With transition-state theory on r2SCAN+rVV10, we obtain for the reaction O-H* + HfCl4 → O-HfCl3* + HCl at a full inhibitor layer of butyl(dimethylamino)dimethylsilane (bound by SiMe2(nBu)(NMe2) + H* → SiC6H15* + C2H7N; 2.1 per nm²), less one molecule per cell, on amorphous SiO2 with 4.1 OH per nm² (1.45 nm² cell, gas at 10 Pa) (remark: not checked against measurements; one patch of a glass that a learned potential made; the slab has a lower form; with estimated vibrations) a log₁₀ of the net reaction rate per surface site (s⁻¹) at 150 °C, side reactions ignored of 3.7, a log₁₀ of the net reaction rate per surface site (s⁻¹) at 250 °C, side reactions ignored of 3.0 and a log₁₀ of the net reaction rate per surface site (s⁻¹) at 350 °C, side reactions ignored of 2.4. Calculations on the reaction [C5H7O2]* + Hf(MeCp)2Me(OMe) → Me* + [C5H7O2]Hf(MeCp)2(OMe) (Hf(MeCp)2Me(OMe) = methoxo(methyl)bis(methylcyclopentadienyl)hafnium) at a full inhibitor layer of acetylacetone (enol) (bound by Hacac + NH2* → C5H7O2* + NH3; 3.4 per nm²) on amorphous Si3N4 surface with 4.3 NH2 nm⁻² and 4.3 NH nm⁻² (1.16 nm² cell, gas at 10 Pa) with transition-state theory on r2SCAN+rVV10 (remark: not checked against measurements; from a constrained structure, not a true saddle; its edge-sharing tetrahedra may be unusually reactive; one patch of a glass that a learned potential made; the final products' energy is unknown; the slab has a lower form; with estimated vibrations) yield a log₁₀ of the net reaction rate per surface site (s⁻¹) at 150 °C, side reactions ignored of -67.1, a log₁₀ of the net reaction rate per surface site (s⁻¹) at 250 °C, side reactions ignored of -55.3 and a log₁₀ of the net reaction rate per surface site (s⁻¹) at 350 °C, side reactions ignored of -47.2. Calculations on the reaction [C4H7O]* + Ru(dmbd)(CO)3 → [C4H7O]Ru(dmbd)(CO)2* + CO (Ru(dmbd)(CO)3 = tricarbonyl(2,3-dimethylbutadiene)ruthenium) at a full inhibitor layer of butanal (bound by butanal → C4H7O* + ½ H2; 3.8 per nm²), less one molecule per cell, on bare Ru(0001) (1.57 nm² cell, gas at 10 Pa) with transition-state theory on r2SCAN+rVV10 (remark: not checked against measurements; a spectator ligand has slipped on or left its metal; with estimated vibrations) yield a log₁₀ of the net reaction rate per surface site (s⁻¹) at 150 °C, side reactions ignored of 0.0, a log₁₀ of the net reaction rate per surface site (s⁻¹) at 250 °C, side reactions ignored of -0.5 and a log₁₀ of the net reaction rate per surface site (s⁻¹) at 350 °C, side reactions ignored of -0.9. Calculations on the reaction O-H* + HfCp(NMe2)3 → O-Hf(C5H5)(NMe2)2* + HNMe2 (HfCp(NMe2)3 = (cyclopentadienyl)tris(dimethylamido)hafnium) at a full inhibitor layer of ethanethiol (bound by EtSH + OH* → C2H5S* + H2O; 3.3 per nm²) on a-HfO2 with a surface OH coverage of 6.7 per nm² (1.19 nm² cell, gas at 10 Pa) with transition-state theory on rev-vdW-DF2//r2SCAN+rVV10 (remark: not checked against measurements; a surface atom is drawn up, over an unknown barrier; an unconfirmed saddle; one patch of a glass that a learned potential made; with estimated vibrations) yield a log₁₀ of the net reaction rate per surface site (s⁻¹) at 150 °C, side reactions ignored of -5.8, a log₁₀ of the net reaction rate per surface site (s⁻¹) at 250 °C, side reactions ignored of -5.6 and a log₁₀ of the net reaction rate per surface site (s⁻¹) at 350 °C, side reactions ignored of -5.4. With transition-state theory on optB88-vdW//r2SCAN+rVV10, we obtain for the reaction O-H* + SiMe3(NEt2) → O-SiMe3* + HNEt2 (SiMe3(NEt2) = (diethylamino)trimethylsilane) on a-Al2O3 with a surface OH coverage of 7.2 per nm² (1.11 nm² cell, gas at 10 Pa) (remark: r2SCAN+rVV10 missed its lab check on sticking probabilities; one patch of a glass that a learned potential made; the slab has a lower form) a log₁₀ of the net reaction rate per surface site (s⁻¹) at 150 °C, side reactions ignored of -1.2, a log₁₀ of the net reaction rate per surface site (s⁻¹) at 250 °C, side reactions ignored of -1.6, a log₁₀ of the net reaction rate per surface site (s⁻¹) at 350 °C, side reactions ignored of -2.0 and a log₁₀ of the net reaction rate per surface site (s⁻¹) at 450 °C, side reactions ignored of -2.2. With transition-state theory on optB88-vdW//r2SCAN+rVV10, we obtain for the reaction HfCp(NMe2)3 → Hf(C5H5)(NMe2)2* + NMe2* (HfCp(NMe2)3 = (cyclopentadienyl)tris(dimethylamido)hafnium) at a full inhibitor layer of HCOOH (bound by HCOOH → CHO2* + ½ H2; 7.4 per nm²) on bare (110) face of tungsten (1.48 nm² cell, gas at 10 Pa) (remark: not checked against measurements; from a constrained structure, not a true saddle; the final products' energy is unknown; the inhibitors move aside, over an unknown barrier; with estimated vibrations) a log₁₀ of the net reaction rate per surface site (s⁻¹) at 150 °C, side reactions ignored of -52.5, a log₁₀ of the net reaction rate per surface site (s⁻¹) at 250 °C, side reactions ignored of -43.8 and a log₁₀ of the net reaction rate per surface site (s⁻¹) at 350 °C, side reactions ignored of -37.9.